DFT results

HISS gives the (101) surface of ScTi2Ga4 (I4/mmm) (16.6 Å film) a N(E) within ~0.2 eV of EF of 0.494 states/eV per atom.

r²SCAN gives a (100) slab of Ir2Si (Pnma) (13.1-Å-thick slab) a N(E) within ~0.2 eV of EF of 0.553 states/eV per atom.

DFT-LDA predicts that hexagonal TiB2 has a N(E) within ~0.2 eV of EF of 0.140 states/eV per atom.

mBEEF gives a (110) slab of Pd2AgGa (P4/mmm) (4.1-Å-thick slab) (remark: doubtful) a N(E) within ~0.2 eV of EF of 0.489 states/eV per atom.

r²SCAN-L predicts that SnPtGe (F-43m) has a N(E) within ~0.2 eV of EF of 0.387 states/eV per atom and an average band velocity magnitude at EF of 7.972 10⁵ m/s.

GGA-PBEsol gives a (11-20) slab of Rh3NiAl6 (P3m1) (8.2-Å-thick slab) (remark: doubtful) a N(E) within ~0.2 eV of EF of 0.539 states/eV per atom.

HSE predicts that a (10-11) slab of ordered YGa1.5Al1.5 (R-3m) (10.4-Å-thick slab) has a N(E) within ~0.2 eV of EF of 0.350 states/eV per atom.

r²SCAN gives the (100) surface of CoPt2 (I4/mmm) (5.4 Å film) a N(E) within ~0.2 eV of EF of 0.685 states/eV per atom, a spin polarisation of the electronic states near the Fermi level of -19.72 % and a maximum local spin moment of 2.305 μ_B.

HISS gives the (11-20) surface of Ti2PdN (R-3m) (8.8 Å film) a N(E) within ~0.2 eV of EF of 0.381 states/eV per atom.

HSE predicts that a (100) slab of Hf2Ge (I4/mcm) (6.5-Å-thick slab) has a N(E) within ~0.2 eV of EF of 0.522 states/eV per atom.

GGA-PBEsol predicts that Y2Pd2Cu3 (C2/m) has a N(E) within ~0.2 eV of EF of 0.485 states/eV per atom.

r²SCAN predicts that the (11-20) surface of Mg3La2Zn3 (R3m) (10.0 Å film) has a N(E) within ~0.2 eV of EF of 0.539 states/eV per atom.

HSE12s predicts that a (10-10) slab of WRu5 (P-62m) (16.3-Å-thick slab) has a N(E) within ~0.2 eV of EF of 0.786 states/eV per atom.

HSE gives a (11-20) slab of MoNiCu (P-6m2) (8.2-Å-thick slab) a N(E) within ~0.2 eV of EF of 0.680 states/eV per atom.

HSE gives the (010) surface of LaY2Ni4Zn2 (C2/m) (4.1 Å film) (remark: doubtful) a N(E) within ~0.2 eV of EF of 0.458 states/eV per atom.

MS-PBEl gives FePt4 (R-3m) a N(E) within ~0.2 eV of EF of 1.023 states/eV per atom, a spin polarisation of the electronic states near the Fermi level of -2.88 % and a maximum local spin moment of 3.154 μ_B.